Computed values

1. (100) Al6PAs5 surface (No. 5), 6.0 Å film: HISS electron affinity 4.91 eV
2. (110) GaInAgLa surface (No. 216), 5.0 Å film: r2SCAN electron affinity 3.32 eV
3. (001) HgTlLiTe2 surface (No. 12), 9.1 Å film: HSE06 electron affinity 3.19 eV
4. (100) InTl4Br5 surface (No. 87), 20.7 Å film: r²SCAN+rVV10 electron affinity 3.02 eV
5. (010) TiMgO3 surface (No. 2), 9.7 Å film: HSE06 electron affinity 3.26 eV
6. (101) Hg2SiTe4 surface (No. 121), 5.6 Å film: r2SCAN electron affinity 3.74 eV
7. (010) CdSbO2Cl surface (No. 11), 12.0 Å film: LDA electron affinity 3.73 eV
8. Pt2SSe3 (Cm), sheet, 2 layers: LDA (remark: doubtful) electron affinity 5.16 eV
9. (11-20) ZnHg3MgTe5 surface (No. 160), 4.5 Å film: PBEsol electron affinity 3.55 eV
10. RbLiCl2 (P4/nmm), (100) surface, 4.7 Å film: v2-sregTM electron affinity 1.44 eV
11. ScAgSnS3 (Cmcm), (010) surface, 20.5 Å film: HSE06 electron affinity 3.98 eV
12. LaLuO3 (R-3), (0001) surface, 10.2 Å film: HSE06 electron affinity 0.70 eV
13. (010) Cu2BaTe2 surface (No. 62), 8.8 Å film: r2SCAN electron affinity 2.54 eV
14. HgSnSe2 (No. 160), ultrathin sheet, 1 layer: HISS (remark: doubtful) electron affinity 4.30 eV
15. (110) ZnHgSe2 surface (No. 122), 6.3 Å film: LDA electron affinity 4.63 eV
16. (11-20) Zn4HgS2Te3 surface (No. 160), 4.1 Å film: PBEsol electron affinity 3.33 eV
17. Sn3Nb2S7Se3 (No. 8), ultrathin sheet, 1 layer: HISS (remark: doubtful: this k-mesh is coarse for a metal) electron affinity 5.44 eV
18. (11-20) Zn4CdSeTe4 surface (No. 160), 4.3 Å film: r2SCAN electron affinity 2.99 eV
19. In2GaP2Sb (Cm), (010) surface, 8.4 Å film: optB88-vdW electron affinity 3.99 eV
20. Mo2SSeTe2 (Cm), sheet, 1 layer: HSE06+D3 (remark: doubtful) electron affinity 3.67 eV
21. (100) Sr3AsSb surface (No. 59), 4.7 Å film: HSEsol electron affinity 2.52 eV
22. PdGeS3 (Cmc21), sheet, 2 layers: HSE12 electron affinity 4.35 eV
23. RaF2 (Fm-3m), (110) surface, 9.0 Å film: HSEsol electron affinity 0.75 eV
24. (010) YS2 surface (No. 12), 6.4 Å film: HISS+SOC electron affinity 2.51 eV